Hf(MeCp)2Me(OMe) adsorbed on amorphous SiO2 with 4.1 Si-CH3 per nm², coverage 0.69 per nm², intact by r2SCAN+rVV10 (remark: one small patch, and a learned potential made the glass) => min. nonbonded d(Hf···H), Hf in adsorbate, H in surface 3.53 Å, maximum change in Hf–C bond length upon adsorption -0.054 Å, largest change in C–C bond distance upon adsorption 0.013 Å